gas-phase dissociative electron attachment e⁻ + La(NH2)(NMe2)2 → La(NMe2)2 + NH2⁻
functional: ωB97M-V//ωB97X-D3(BJ)
remark: not checked against measurements
thermodynamic threshold (T = 0 K): 3.39 eV

MgZnO2 (Pmc21), K on Zn's site, an ordered alloy
functional: hybrid DFT (HSE06)
remark: the host's gap may be too narrow; not checked against measurements
transition level ε(+/0) measured from the VBM: 0.42 eV
donor ionization energy (+/0): 3.45 eV
acceptor ionization energy (0/−): 0.94 eV
transition level ε(0/−) measured down from the CBM: 2.93 eV

a-InGaO (In:Ga = 3:1), Ga atom (bonded to 4 O at 1.82 to 1.90 Å), defect-free quenched configuration #7
functional: r2SCAN with semicore states
remark: such values missed their lab check; a learned potential made the glass
nuclear quadrupole coupling constant C_Q of ⁷¹Ga: 15.2 MHz

a single Y adatom on Pt(100)
functional: r2SCAN+rVV10
adatom–Pt bond length (shortest) at the lowest-barrier diffusion transition state: 2.50 angstrom
vertical distance above the clean surface's outermost atom at the saddle of the minimum-barrier hop: 2.00 angstrom
Bader charge at the transition state for the most favourable hop: 1.68 e
unsigned Hirshfeld spin moment of the adatom in the transition state for the easiest hop: 0.00 μB

bare monoclinic ZrO2(-111), F atom (bonded to Si; F-Si 1.63 Å) of intact adsorbed SiF4, coverage 0.75 per nm²
functional: r2SCAN on r2SCAN+rVV10 geometries
remark: at best metastable, as a reacted form is lower
atoms-in-molecules (AIM) charge on F in the ground state: -0.85 e
Bader charge of F with the core hole (hole charge included): -0.03 e
change in adsorbate Bader electron population from the ground state to the core-hole state (overestimates electron transfer): 0.13

intergranular diffusion of Pb along the Σ5 (310)[001] symmetrical tilt boundary in fcc Rh
functional: DFT (PBEsol)
remark: the same calculation in r2SCAN missed its lab check; may depend on the cell's width
activation energy in the easiest direction minus the bulk value: -1.20 eV
lowest grain-boundary diffusion activation energy relative to bulk, including the segregation energy: -2.34 eV

TiN(111) terminated with a complete NH layer continuing the N sublattice, band of the antisymmetric Ti-N stretch of N bonded to Mo and three Ti (mixed with the antisymmetric Ti-N stretch of NH bonded to three Ti; Mo-Cl stretch of Cl bonded to Mo; one mode per cell) at the reacting site after the step N-H* + MoO2Cl2 → N-MoO2Cl* + HCl, computational cell 0.9 nm² in area
functional: r2SCAN+rVV10
remark: an idealized termination; the product may have lower forms; less sure, as it couples to atoms that were held
fraction of the band's vibrational character from the assigned motion: 37 %

one Re atom on free-standing monolayer 1H-MoSe2 with two neighbouring empty Se columns
functional: HSE06+rVV10 on r2SCAN+rVV10 geometries
remark: not checked against measurements; the saddle is unconfirmed; leaving the opening costs more
energy barrier for passing through the monolayer from the landing site: 0.72 eV

Li_Ti in a-Ti35Al15N50, mean of the per-site values
functional: PBEsol on r2SCAN geometries
remark: not checked against measurements; a learned potential made the glass; only 1 site gave a value; sites were chosen for an easy hop of the host's atom
energy barrier for hopping into an adjacent Ti vacancy: 0.35 eV

baddeleyite-type HfO2, substitutional Sn impurity at the Hf site complexed with a substitutional C impurity at the O site, O site with 4 Hf ligands, mean bond length 2.20 Å, net spin moment 1 μB when the charge is -1 and 0 μB when it is -2
functional: DFT (r2SCAN)
remark: one charge is never the lowest (negative U); such values missed their lab check
photoluminescence linewidth at 0 K for recombination of a conduction-band electron with the defect in charge state -1: 0.49 eV

gas-phase protolytic ligand exchange between YCl3 and CH3CH(CH3)OH forming Y(CH3CH(CH3)O)Cl2 and HCl
functional: r2SCAN-D4//ωB97X-D3(BJ)
remark: the same calculation in ωB97M-V missed its lab check on transition metals' reaction enthalpies
heat of reaction ΔH at 298 K: 28.4 kJ/mol

Zn_Ni in a-Ni60Nb40, mean of the per-site values
functional: PBEsol on r2SCAN geometries
remark: the same calculation in r2SCAN missed its lab check; a learned potential made the glass; only 2 sites gave a value; sites were chosen for an easy hop of the host's atom
vacancy-assisted diffusion activation energy measured from the Ni self-diffusion value (difference of migration barriers, less the binding to the vacancy): -0.30 eV

OsSi (Pm-3m), free-standing 0.47 nm diameter [100] nanowire, 4 atoms per repeat, as Os2Si2
functional: DFT (r2SCAN)
remark: magnetic here, unlike the bulk, perhaps spuriously
mean relative bond-length change Δd/d0 on relaxing the ideal bulk-truncated structure: -4.5 %
maximum internuclear distance across the wire: 2.7 angstrom

ZnO(0001) (wurtzite, hydroxylated, 5.6 bridging OH/nm²), C atom (in CHO; bonded to H and O, and to O of the surface) of reacted HCOOH (split into OH (on Zn) and CHO (on O and Zn)), coverage 0.92 × 10¹⁴ cm⁻²
functional: PBEsol ΔSCF on r2SCAN+rVV10 geometries
remark: not checked against measurements; the slab has an unscreened polarization field; other products may be lower; less sure, as electrons probably drifted into a level that the hole pulls down
EB(C 1s) − EB(C 1s of gaseous HCOOH, site bonded to H and 2 O): -3.83 eV

second transition state in the aqueous cleavage of the Si-O bond of Si(OH)-O at a corner of the cage Si4O6, whose other corners bear H (a cluster model of SiO2) by H3PO4, 3 further explicit waters, etchant at 1 mol/L, associative path; at this point: Si-O breaks and H transfer
functional: B3LYP-D4/C-PCM
Si–O(leaving group) distance: 2.166 angstrom
imag. freq. (abs. value): 213 cm-1

Si, O at a substitutional site, spin magnetic moments of 1 and 0 μB in charge states +1 and 0, respectively
functional: HISS
remark: it has rearranged away from the named sites; a lower electronic state was found; one vibration describes it poorly; such values missed their lab check
effective phonon energy ħΩ in charge state +1, along the +1/0 configuration coordinate: 19 meV
S (q = 0, from the q = +1 geometry): 28
effective phonon energy ħΩ in charge state 0, along the +1/0 configuration coordinate: 13 meV
photoluminescence linewidth at 0 K for recombination of a conduction-band electron with the defect in charge state +1: 0.11 eV